Calculated properties

Formula; System; Theory; Remark; Effective co-ordination number of cation layer 1, counting inwards from each face and averaging the two; Effective co-ordination number of cation layer 2, counting inwards from each face and averaging the two; Effective co-ordination number of cation layer 3, counting inwards from each face and averaging the two; Effective co-ordination number of cation layer 4, counting inwards from each face and averaging the two
slab model of the orthorhombic Pbcn HfO2 (101) surface (free-standing, 8 cation layers); reference cell for hkl: 4.9 × 5.7 × 5.2 Å, adsorbate loading per face: 2 H2O per 41 Å²; r2SCAN+rVV10; not checked against measurements; 5.3; 5.9; 5.9; 5.8